{"compound": "Mo5W7", "space_group": "C2/m", "method": "r²SCAN", "C44 [GPa]": 132, "C55 [GPa]": 173, "C66 [GPa]": 130, "C15 [GPa]": -0.4, "C25 [GPa]": 0.8, "C35 [GPa]": -0.1}
{"compound": "IrSc4Zn3", "space_group": "P4/mmm", "method": "r²SCAN", "C11 [GPa]": 184, "C12 [GPa]": 40.1, "C13 [GPa]": 80.1, "C33 [GPa]": 135, "C44 [GPa]": 73.4, "C66 [GPa]": 30.2}